Simulation summary

Calculations on W2Fe3Si (P63/mmc) with r2SCAN yield a maximum magnetic moment on an individual atom of 2.45 Bohr magnetons, a Js of 1.13 T, an unsigned degree of spin polarisation at EF of 11 % and a ferromagnetic stabilization energy relative to the lowest competing magnetic order of 16 meV per magnetic atom.
Calculations on KLi2Gd2As3 (R-3m) with r2SCAN yield a maximum magnetic moment on an individual atom of 7.03 Bohr magnetons, a Js of 0.00 T and a ferromagnetic stabilization energy relative to the lowest competing magnetic order of -4 meV per magnetic atom.
Calculations on Mn3CuC (Pm-3m) with r2SCAN yield a maximum magnetic moment on an individual atom of 3.10 Bohr magnetons, a Js of 0.00 T, an unsigned degree of spin polarisation at EF of 0.0 % and a ferromagnetic stabilization energy relative to the lowest competing magnetic order of -5 meV per magnetic atom.
Calculations on RbFeAs (P4/nmm) with r2SCAN yield a maximum magnetic moment on an individual atom of 3.01 Bohr magnetons, a Js of 0.00 T, an unsigned degree of spin polarisation at EF of 0.0 % and a ferromagnetic stabilization energy relative to the lowest competing magnetic order of -270 meV per magnetic atom.
With r2SCAN+rVV10, we obtain for TcI2Cl2 (P2/c) a maximum magnetic moment on an individual atom of 1.89 Bohr magnetons, a Js of 0.00 T and a ferromagnetic stabilization energy relative to the lowest competing magnetic order of -45 meV per magnetic atom.
With r2SCAN, we obtain for GdRu2P2 (I4/mmm) a maximum magnetic moment on an individual atom of 7.07 Bohr magnetons, a Js of 0.00 T, an unsigned degree of spin polarisation at EF of 0.0 % and a ferromagnetic stabilization energy relative to the lowest competing magnetic order of -19 meV per magnetic atom.
With r2SCAN+U, we obtain for CrNbVO6 (Pc) a maximum magnetic moment on an individual atom of 2.38 Bohr magnetons, a Js of 0.49 T and a ferromagnetic stabilization energy relative to the lowest competing magnetic order of 9 meV per magnetic atom.
Calculations on Na2CrF4 (P21/c) with r2SCAN+U+rVV10 (remark: the magnetic order is undecided) yield a maximum magnetic moment on an individual atom of 3.09 Bohr magnetons, a Js of 0.54 T and a ferromagnetic stabilization energy relative to the lowest competing magnetic order of 1 meV per magnetic atom.